DFT results

We ran r2SCAN ΔSCF on r2SCAN+rVV10 geometries on a surface W atom (bonded to 10 W, and to 2 C and Ru of the adsorbate; 0.1 Å below the adsorbate-free surface's top heavy atom; one of 2 alike) beside intact adsorbed tricarbonyl(1,3-cyclohexadiene)ruthenium on adsorbate-free W(110) (at a coverage of 0.88/nm²) (remark: its lab check passed, but had no case like this; partly dissociated, with a bond stretched by over 18%) and found that its W 4f7/2 binding energy (referenced to the Fermi level, calibrated to one measured line) is 31.18 eV, its binding energy offset of the tungsten 4f7/2 photoemission peak from the substrate's own peak is -0.21 eV, its initial-state contribution to the W 4f7/2 core-level shift relative to the substrate peak is -0.15 eV and its W 4f7/2 core-level shift from the substrate line (final-state part only) is -0.06 eV.